MgLa$_2$Cu$_3$Zn$_4$ (No. 115); BEEF-vdW; density of states within about 0.4 eV of the Fermi level: 0.736 states/eV per atom
SnPt$_4$Se$_{10}$ (No. 164), Ga on the Sn site (GaSn), 1/4 substitution; optPBE-vdW; density of states within about 0.4 eV of the Fermi level: 0.216 states/eV per atom
Hf$_6$TiC$_4$N$_3$ (No. 160), O on the N site (ON) (site 3 of 3), 1/12 substitution; r2SCAN (remark: doubtful); density of states within about 0.4 eV of the Fermi level: 0.226 states/eV per atom
GaAlNAs (Cm), neutral Al vacancy (next to 3 N), 36-atom cell; vdW-DF2; density of states within about 0.4 eV of the Fermi level: 0.195 states/eV per atom